Simulation summary

C [Fd-3m], Ga on C's site, with the pure elements as reservoirs by HSE06 (remark: not checked against measurements) → formation energy with the Fermi level at midgap 7.32 eV, stable charge state q at midgap E_F -1 e, formation energy at the VBM for charge state +1 8.85 eV, formation energy at the VBM for charge state 0 8.95 eV, formation energy at the VBM for charge state -1 9.96 eV
clean (111) surface of copper, trimethoxy(propyl)silane adsorbed, 1.48 nm² cell by r2SCAN+rVV10 → ΔE_ads for the molecularly adsorbed state (negative = stable) -1.28 eV
TiN(111), with a full layer of NH in the places of the next N, reaction N-H* + N-TiCl3* → (N)2TiCl2* + HCl (later ligand exchange; following N-H* + TiCl4 → N-TiCl3* + HCl; the grafted Ti is bonded to one N and two NH of the surface), 0.93 nm² cell by r2SCAN+rVV10 → zero-point correction to the activation barrier (from an intermediate) -0.10 eV, change in zero-point energy on reaction to the separated products -0.11 eV
Ga/Nb-codoped ZrO2 in the antipolar Pbca phase, 12.5 cation% Ga and 12.5 cation% Nb, stress-free, one quasi-random Zr24Ga4Nb4O64 cell by HSE06 on r2SCAN+rVV10 geometries (remark: not checked against measurements) → computed bandgap energy (counting any defect levels) 4.5 eV
electron-impact ion-pair formation from gas-phase MgI(NH2) giving Mg(NH2)⁺ and I⁻ by ωB97M-V//ωB97X-D3(BJ) (remark: not checked against measurements) → reaction threshold energy from thermochemistry at 0 K 7.59 eV
loss of one H atom from adsorbed CH3CH2OH to the Rh(111) surface, leaving CH2CH2OH* and H*, at a CO precoverage of 9.9 per nm², 1.01 nm² cell by harmonic transition-state theory on RPBE//rev-vdW-DF2 → 300 °C reverse rate constant per site at unit coverages, log10(k/s⁻¹) 10.1
polar orthorhombic (Pca21) Hf0.5Zr0.5O2 with Ce on 12.5% of the cation sites, (001) film at -2% biaxial strain, one quasi-random Hf14Zr14Ce4O64 cell, single domain, axis 1 the long one and 3 along the polarization as counted from fluorite by r2SCAN+rVV10 (remark: not checked against measurements) → C11 425 GPa, C22 396 GPa, C33 416 GPa, C23 156 GPa, C13 148 GPa, C12 193 GPa
a single Ta adatom on W(110) by transition-state theory on PBEsol with r2SCAN+rVV10's prefactor (remark: the same calculation in r2SCAN+rVV10 missed its lab check on barriers) → adatom hop rate per path along the easy diffusion direction at 25 °C 0.29 s⁻¹, adatom hop rate per path along the easy diffusion direction at 100 °C 100 s⁻¹, adatom hop rate per path along the easy diffusion direction at 250 °C 83000 s⁻¹, adatom hop rate per path along the easy diffusion direction at 400 °C 3.4e+06 s⁻¹
clean (0001) surface of ruthenium, reaction Hf(NMe2)4 → C8H23HfN4* + H* (by C-H scission; Hf(NMe2)4 = tetrakis(dimethylamido)hafnium) at a full inhibitor layer of butanal (bound by butanal → C4H7O* + ½ H2; 3.8 per nm²), 1.57 nm² cell by r2SCAN+rVV10 → Bader partial charge on the reacting Ru atom in the transition-state structure 0.01 e, Bader partial charge on the reacting C atom in the transition-state structure 0.60 e, Bader partial charge on the reacting H atom in the transition-state structure -0.17 e
dissociative electron capture by TeO yielding Te⁻ + O in the gas phase by B2GP-PLYP-D3(BJ)//ωB97X-D3(BJ) (remark: not checked against measurements) → reaction threshold energy from thermochemistry at 0 K 1.88 eV
the gas-phase dissociative ionization e⁻ + SiHF2Br → SiHFBr + F⁺ + 2 e⁻ by PBE0-D3(BJ)//ωB97X-D3(BJ) (remark: not checked against measurements) → reaction threshold energy from thermochemistry at 0 K 23.91 eV
electron-impact dissociative attachment of IF4 gas forming IF3 and F⁻ by CCSD(T)//ωB97X-D3(BJ) (remark: not checked against measurements) → reaction threshold energy from thermochemistry at 0 K -1.51 eV
Ni(acac)2 adsorbed on Al/Ni-terminated NiAl(110) precovered with 1.2 acac per nm², 1.64 nm² cell, acac: acetylacetonate by RPBE//rev-vdW-DF2 (remark: the same calculation in rev-vdW-DF2 missed its lab check on clean surfaces) → binding energy to the surface (negative if bound) 0.99 eV, change in E_ads with respect to the pristine surface (positive = less strongly bound) 0.92 eV
amorphous Al2O3 slab bearing 7.2 F atoms per nm² of surface, band of the antisymmetric Al-F stretch of F bonded to two Al (mixed with the motion of the slab's own bonds; one mode per cell), 1.1 nm² cell by rev-vdW-DF2 (remark: such values missed their lab check in r2SCAN+rVV10; one small patch, and a learned potential made the glass; less sure, as it couples to atoms that were held) → harmonic vibrational wavenumber ν̃ 556 cm-1
a-InGaZnO (In:Ga:Zn = 2:1:3), O atom (bonded to 1 In and 3 Zn; 3.25 Å from the defect) at an O vacancy holding two H (charge +2; as one H on metal and a hydroxyl; the missing O was bonded to 1 In and 2 Zn; nearest metals Zn at 1.9 Å, In at 2.2 Å, Zn at 2.4 Å, In at 3.1 Å and Zn at 3.6 Å) by HSE06 on r2SCAN geometries (remark: such values missed their lab check; a learned potential made the glass) → NQCC C_Q for ¹⁷O 3.55 MHz
bare W(110) surface versus an amorphous Si3N4 surface with 4.3 NH2 per nm² and 4.3 NH per nm², initial uptake of trichloro(cyclopentadienyl)hafnium after the inhibitor aniline (100 Pa; a full layer wherever it stays), precursor at 10 Pa by transition-state theory on r2SCAN+rVV10 (no better than guessing on published processes) (remark: this method missed its lab check on sticking probabilities; first steps on ideal surfaces, not a film's selectivity; one patch of a glass that a learned potential made; the slab has a lower form; this approach missed its lab check on selectivity; uptake on W(110) may be too high) → lg of the substrate-to-substrate uptake rate ratio, W(110) divided by Si3N4, T = 150 °C 0.8, lg of the substrate-to-substrate uptake rate ratio, W(110) divided by Si3N4, T = 250 °C 1.6, lg of the substrate-to-substrate uptake rate ratio, W(110) divided by Si3N4, T = 350 °C 2.0
an O vacancy holding one H in amorphous In-Ga oxide (In:Ga = 1:5), charge -1, with H bonded to Ga at 1.54 Å, and 2.59 Å from the nearest O by r2SCAN (remark: a learned potential made the glass; this method's wavenumbers just missed their lab check) → highest H vibrational frequency in the harmonic approximation 1997 cm-1, QTAIM charge of H -0.42 e
O atom loss from gaseous ClOF to form ClF by PBE0-D3(BJ)//ωB97X-D3(BJ) (remark: not checked against measurements) → energy required to break the bond at T = 0 K 1.79 eV
aqueous equilibrium [MoO2(OH)2(H2O)] + Cl⁻ + H⁺ ⇌ [MoO2Cl(OH)(H2O)2] by DLPNO-CCSD(T)/CBS//B3LYP-D4 plus ωB97M-V/SMD solvation with no outer waters and a literature proton hydration energy (remark: not checked against measurements, and ωB97M-V/SMD's mean absolute error on binding constants is 8.1 log units) → log K at 25 °C 7.7
ring-C6 adsorbed on Al-terminated Al3Ti(110), ring-C6: a ring of bare carbon atoms by RPBE//rev-vdW-DF2 (remark: the same calculation in rev-vdW-DF2 missed its lab check; the surface itself rearranges) → formation energy with CH4(g) and H2(g) as reference states 12.85 eV
Sn_Si defect in a free-standing MoSi2N4 monolayer by r2SCAN+rVV10 → most stable charge state for E_F at midgap -1 e
a (111) superlattice of perovskite SrTiO3 and LaScO3, 1 and 1 cation planes in turn, stress-free, space group Pc, pseudocubic axes a ≤ b ≤ c, single domain at 0 K and fixed strain by PBEsol (remark: the same calculation in r2SCAN+rVV10 missed its lab check; the cell is polar, so this may be a frozen ferroelectric's response; omits the quantum motion that keeps real SrTiO3 non-polar) → isotropic average of the static dielectric tensor 44.1, cross-plane static dielectric constant κ 45.4, static k-value in the a direction 45.0, static relative permittivity along the b axis 43.7, c-axis static dielectric constant 43.7
a-InGaZnO (In:Ga:Zn = 1:1:4), Zn atom (bonded to 4 O; 3.89 Å from the defect) at interstitial H (charge +1; as a hydroxyl; nearest metals Zn at 2.3 Å, Zn at 2.4 Å, Zn at 2.4 Å, In at 2.5 Å and Zn at 2.6 Å) by HSE06 on r2SCAN geometries (remark: such values missed their lab check; a learned potential made the glass; includes a lasting rearrangement of the glass) → ⁶⁷Zn C_Q -21.9 MHz
brookite TiO2 with 2 Al for Ti and 2 Sb for Ti in 8 formula units, lowest arrangement found, stress-free by PBEsol (remark: the same calculation in r2SCAN+rVV10 missed its lab check; these methods wrongly put other TiO2 phases below rutile; the brookite cell's phonons weren't tested) → relative energy (rutile = 0) 69.3 meV per formula unit